Simulation summary

compound & symmetry & system & theory & result \\
\hline
Mo2PtC & P-3m1 & (10-10) surface, t_film = 7.5 Å & v2-sregTM & D(E) averaged from about 0.2 eV below to about 0.2 eV above E_F 0.672 states/eV per atom \\
Ni2AgIn & P-3m1 & - & DFT-r2SCAN & D(E) averaged from about 0.4 eV below to about 0.4 eV above E_F 0.814 states/eV per atom \\